compound & symmetry & system & functional & remark & ⁹¹Zr anisotropic hyperfine coupling constant b (A∥ = a + 2b) [MHz] \\
\hline
monoclinic O$_{2}$Zr & P2$_{1}$/c, monoclinic & calcium at the zirconium position complexed with nitrogen at the oxygen position, charge +2, spin 1/2, on the O site with 3 Zr at a mean 2.09 Å, about C1 symmetry, nucleus: Zr with 7 O at 2.03 to 2.27 Å and 1 N at 2.58 Å, 2.58 Å from the atom with the most spin & PBEsol on HSE06 geometries & the isotropic part lacks core polarization & -1.45 \\